Q: What does DFT (PBEsol) give for V substituting for Ti in TiNb2Cu [P4mm] (1 in 8)?
A: The N(E) within ~0.4 eV of E_F is 1.000 states/eV per atom.

Q: What does HSE12s give for Mn substituting for Ni in L12 PtNi3 [Pm-3m] (1 in 24) (remark: doubtful: the cell isn't fully relaxed)?
A: The N(E) within ~0.4 eV of E_F is 0.281 states/eV per atom, the spin polarisation of the electronic states near the Fermi level is -39.02 %, the total magnetization of the cell is 29.12 Bohr magnetons and the largest atomic spin magnetic moment is 4.455 Bohr magnetons.

Task: estimate the rev-vdW-DF2 result for a Cu_Mg^× center (next to 5 Cu and 3 Ir) in Mg3IrCu2 [P-3m1] (supercell of 48 atoms).
Answer: N(E) within ~0.4 eV of E_F 0.324 states/eV per atom

Task: estimate the vdW-DF-C09 result for Ba6RhSb2 [P31m].
Answer: N(E) within ~0.4 eV of E_F 0.784 states/eV per atom